Simulation summary

- amorphous-phase InGaZnO4, H atom (neighbours In at 1.79 Å (which has 5 O), In at 2.18 Å (5 O); nearest O at 2.76 and 2.79 Å) at an O vacancy holding two H (charge +2; as one H on metal and a hydroxyl; the missing O was bonded to 3 In and 1 Zn; nearest metals In at 2.0 Å, In at 2.3 Å, In at 2.4 Å, Zn at 2.4 Å and Zn at 3.0 Å): HSE06 on r2SCAN geometries (remark: such values missed their lab check, which had only other elements; a learned potential made the glass) ²H NMR quadrupolar coupling parameter C_Q 0.058 MHz, ηQ 0.09